{"formula": "gas-phase dissociation Si(CH2tBu)Cl3 → SiCl3 + CH2tBu", "xc": "ωB97M-V//ωB97X-D3(BJ)", "remark": "not checked against measurements", "0 K bond dissociation energy [eV]": 3.94}